DFT results

crystal, symmetry, system, method, result
PtY₂, No. 62, +2% biaxial strain in the (100) plane, PBEsol, "density of states within about 0.4 eV of the Fermi level 0.931 states/eV per atom; energy relative to the unstrained cell 6.374 meV/atom; mean in-plane stress, positive in tension 2.248 GPa"
GaAlNi₃Ta, No. 99, -, r2SCAN, volume 13 Å³ per atom